Simulation summary

We ran HSE06 hybrid DFT on a (11-20)-cut slab of intermetallic Fe3CoNi (about 7 Å thick, with Ru for the outermost Fe) (remark: doubtful) and found that its work function is 4.37 eV.